crystal; space group; case; method; remark; result
monoclinic hafnium(IV) oxide; No. 14; defect pair of substitutional barium on the hafnium site and substitutional carbon on the oxygen site (Ba_Hf–C_O), charge +2, at a 3-fold site of O, C1 symmetry, local vibrational mode: the highest of 3, mainly a stretch of O-C; r²SCAN; the structure may be metastable in r2SCAN; "mode kinetic energy fraction on the defect C 0.61; normalized kinetic energy distribution (KED) weight in the mode for a neighboring O atom 1.29 Å away from the defect's C 0.35; normalized kinetic energy distribution (KED) weight in the mode for a neighboring O atom 1.33 Å away from the defect's C 0.03"
diamond cubic Si; Fd-3m; C on Si's site next to interstitial H, charge -1, C3v symmetry, local vibrational mode: the 3rd highest of 4, 2-fold degenerate; r²SCAN; -; "mode kinetic energy fraction on the defect C 0.71; squared amplitude of the normalised mass-weighted eigenvector on a Si atom 1.95 Å from the defect C, larger of 2 such values 0.08; kinetic energy fraction of the mode localized on the smaller contributor of the 2 Si neighbors at 1.95 Å from the defect C 0.08; kinetic energy distribution (KED) fraction for one silicon atom 1.96 Å from the defect's carbon 0.07; mode kinetic energy fraction on the defect H 0.06"
4H-carborundum; -; defect pair of substitutional nitrogen on the carbon site and substitutional sulfur on the carbon site (N_C–S_C), 4H polytype, charge +1, Cs symmetry, local vibrational mode: the 2nd highest of 2, in a phonon gap; r²SCAN; -; "mode kinetic energy fraction on the defect N 0.59; kinetic energy distribution (KED) fraction for one silicon atom 1.87 Å from the defect's nitrogen 0.10; squared amplitude of the normalised mass-weighted eigenvector on a Si atom 1.82 Å from the defect N, larger of 2 such values 0.04; kinetic energy fraction of the mode localized on the smaller contributor of the 2 Si neighbors at 1.82 Å from the defect N 0.03; tilt of the defect N atom's oscillation direction away from the c-axis 30 degrees"
beta-trisilicon tetranitride; -; defect pair of substitutional carbon on the silicon site and substitutional carbon on the silicon site (C_Si–C_Si), charge +1, Cs symmetry, local vibrational mode: the 4th highest of 5, mainly a stretch of N-C, in a phonon gap; r²SCAN; may lie within the host's longitudinal optical band; "normalized kinetic energy distribution (KED) weight in the mode for a neighboring N atom 1.54 Å away from the defect's C 0.33; proportion of the vibrational mode's kinetic energy carried by the defect C with the larger separation from its closest N 0.30; normalized kinetic energy distribution (KED) weight in the mode for a neighboring N atom 1.52 Å away from the defect's C 0.05; normalized kinetic energy distribution (KED) weight in the mode for a neighboring N atom 1.46 Å away from the defect's C 0.05; tilt of the mode eigenvector away from the c axis at the defect C lying further from its nearest N neighbour 51 degrees"
gallium mononitride; -; defect pair of substitutional boron on the gallium site and substitutional fluorine on the nitrogen site (B_Ga–F_N), charge +2, Cs symmetry, local vibrational mode: the 9th highest of 9, in a phonon gap; r²SCAN; -; "mode kinetic energy fraction on N at 1.53 Å from the defect B atom (higher value of 2 such neighbors) 0.26; mode kinetic energy fraction on the defect B 0.20; mode kinetic energy fraction on N at 1.53 Å from the defect B atom (lower value of 2 such neighbors) 0.18; normalized kinetic energy distribution (KED) weight in the mode for a neighboring N atom 1.52 Å away from the defect's B 0.18"
alpha-quartz silicon(IV) oxide; -; defect pair of substitutional boron on the silicon site and substitutional sulfur on the oxygen site (B_Si–S_O), charge 0, C1 symmetry, local vibrational mode: the 4th highest of 4, in a phonon gap; r²SCAN; may lie within the host's longitudinal optical band; "fraction of the mode's kinetic energy on a nearby Si atom (largest contribution among 3 such atoms) 0.21; mode kinetic energy fraction on the defect B 0.21; fractional contribution of a nearby silicon atom to the kinetic energy of the mode (2nd highest of 3 such contributions) 0.15; normalized kinetic energy distribution (KED) weight in the mode for a neighboring O atom 1.37 Å away from the defect's B 0.15; mode kinetic energy fraction on O at 1.38 Å from the defect B atom (higher value of 2 such neighbors) 0.10; mode kinetic energy fraction on O at 1.38 Å from the defect B atom (lower value of 2 such neighbors) 0.05"
α-aluminum(III) oxide; No. 167; defect pair of substitutional carbon on the aluminum site and substitutional carbon on the oxygen site (C_Al–C_O), charge -1, C1 symmetry, local vibrational mode: the 2nd highest of 3; r²SCAN; -; "E_kin(atom)/E_kin(mode) for the other of the two C atoms in the defect 0.37; mode kinetic energy fraction on one of the two defect C atoms 0.31; normalized kinetic energy distribution (KED) weight in the mode for a neighboring O atom 1.45 Å away from the defect's C 0.05; normalized kinetic energy distribution (KED) weight in the mode for a neighboring O atom 1.43 Å away from the defect's C 0.05; normalized kinetic energy distribution (KED) weight in the mode for a neighboring Al atom 1.94 Å away from the defect's C 0.04; tilt of the oscillation direction away from the c-axis for the other C atom of the defect complex 74 degrees"
indium monophosphide; -; defect pair of substitutional beryllium on the indium site and an interstitial hydrogen atom (Be_In–Hᵢ), charge 0, C3v symmetry, local vibrational mode: the 2nd highest of 7 found about its light atoms, 2-fold degenerate; r²SCAN; further local modes may be missing; "mode kinetic energy fraction on the defect Be 0.75; mode kinetic energy fraction on the defect H 0.08; fraction of the mode's kinetic energy on a P atom 2.17 Å from the defect's Be atom (largest fraction among 3 such atoms) 0.05; squared amplitude of the normalized mass-weighted eigenvector on a P atom 2.17 Å from the defect Be, 2nd largest of 3 such values 0.05; fraction of the mode's kinetic energy on a P atom 2.17 Å from the defect's Be atom (3rd largest fraction among 3 such atoms) 0.05"
beta-gallium sesquioxide; -; defect pair of substitutional germanium on the gallium site and an interstitial hydrogen atom (Ge_Ga–Hᵢ), charge 0, at a 4-fold site of Ga, C1 symmetry, local vibrational mode: the highest of 3, mainly a stretch of Ge-H; r²SCAN; -; mode kinetic energy fraction on the defect H 0.98
C; Fd-3m; interstitial C next to interstitial H, charge -1, Cs symmetry, local vibrational mode: the 6th highest of 7 found about its light atoms, an asymmetric C-C-C stretch; r²SCAN; -; "mode kinetic energy fraction on the defect C 0.52; mode KE fraction on C at 1.44 Å from the defect C (maximum over 2 such atoms) 0.22; E_kin(atom)/E_kin(mode) for C at 1.44 Å from the defect C (smaller ratio of 2 such atoms) 0.20; angle between ⟨110⟩ and the displacement of the defect C atom 1 degrees"
hexagonal lanthanum sesquioxide; No. 164; substitutional aluminum on the lanthanum site (Al_La), charge 0, C3 but nearly C3v symmetry, local vibrational mode: the highest of 3, 2-fold degenerate; r²SCAN; -; "mode kinetic energy fraction on the defect Al 0.43; mode kinetic energy fraction on O at 1.80 Å from the defect Al atom (higher value of 2 such neighbors) 0.18; normalized kinetic energy distribution (KED) weight in the mode for a neighboring O atom 1.79 Å away from the defect's Al 0.17; mode kinetic energy fraction on O at 1.80 Å from the defect Al atom (lower value of 2 such neighbors) 0.16"
bixbyite diindium trioxide; -; defect pair of substitutional gallium on the indium site and substitutional nitrogen on the oxygen site (Ga_In–N_O), charge -1, C1 symmetry, local vibrational mode: the only one; r²SCAN; -; "mode kinetic energy fraction on the defect N 0.82; angle between ⟨110⟩ and the displacement of the defect N atom 19 degrees"
2H-moly disulfide; No. 194; defect pair of substitutional carbon on the sulfur site and substitutional titanium on the molybdenum site (C_S–Ti_Mo), 2H polytype, at the measured lattice, charge -1, Cs symmetry, local vibrational mode: the 3rd highest of 3; r²SCAN; may lie within the host's longitudinal optical band; "mode kinetic energy fraction on the defect C 0.56; kinetic energy distribution (KED) fraction for one titanium atom 2.04 Å from the defect's carbon 0.15; kinetic energy distribution (KED) fraction for one molybdenum atom 2.00 Å from the defect's carbon 0.07; kinetic energy distribution (KED) fraction for one molybdenum atom 2.01 Å from the defect's carbon 0.07; normalized kinetic energy distribution (KED) weight in the mode for a neighboring S atom 2.07 Å away from the defect's C 0.02; tilt of the defect C atom's oscillation direction away from the c-axis 9 degrees"
HfSiO4; I41/amd; F on O's site next to Si on Hf's site, charge -1, C1 symmetry, local vibrational mode: the only one, mainly a stretch of Si-F, in a phonon gap; r²SCAN; -; "mode kinetic energy fraction on the defect F 0.54; kinetic energy distribution (KED) fraction for one silicon atom 1.61 Å from the defect's fluorine 0.35; tilt of the defect F atom's oscillation direction away from the c-axis 56 degrees"
indium gallium zinc oxide; No. 10; interstitial hydrogen atom (Hᵢ), Ga and Zn ordered in rows, charge +1, C1 but nearly Cs symmetry, local vibrational mode: the 3rd highest of 3, a bend or wag of H across its bond to O; r²SCAN; may lie within the host's longitudinal optical band; "mode kinetic energy fraction on the defect H 0.73; squared amplitude of the normalized mass-weighted eigenvector on an O atom close to the defect 0.03; normalized kinetic energy distribution (KED) weight in the mode for a neighboring O atom 0.97 Å away from the defect's H 0.03"